Computed values

Task: estimate the GFN1-xTB (tight binding) result for HfTi4N5 [Immm] (+1.2% [010]/[001] shear strain).
Answer: strain energy Es 0.419 meV atom⁻¹ and shear stress σs 1.194 GPa

Task: estimate the r2SCAN result for an atomically thin sheet of germanium telluride (under an in-plane biaxial strain of -0.5%).
Answer: strain energy Es 0.408 meV atom⁻¹ and mean normal membrane stress (tension positive) -0.243 N/m